Computed values

formula, symmetry, system, functional, remark, result
NdTi₅Sb, I4mm, -, r²SCAN, 4f moments left out, net magnetization 0.00 μB/atom
W₂Tc₂H₃, Pbam, (021)-oriented surface, r²SCAN, -, surface formation energy 2.32 J/m2
Ga₅BiP₄, Pmm2, -, r2SCAN+rVV10, -, ρ 5.25 g/cm³; energy above the convex hull of competing phases 103 meV atom⁻¹; cohesive energy Ec 3.50 eV atom⁻¹; N(EF) 0.13 per eV per atom
Cu₃MoO₆, C2/c, -, r²SCAN, -, mean atomic volume 11.3 Å3/atom